Computed values

amorphous InGaZnO4, O atom (bonded to 1 In and 2 Ga; 3.80 Å from the defect) at an O vacancy (charge 0; the missing O was bonded to 3 In and 1 Ga; nearest metals In at 1.7 Å, In at 2.2 Å, Ga at 2.2 Å, In at 2.3 Å and Ga at 3.5 Å); HSE06 on r2SCAN geometries (remark: such values missed their lab check; a learned potential made the glass; it may ionize in a larger cell); quadrupole coupling C_Q of ¹⁷O 5.49 MHz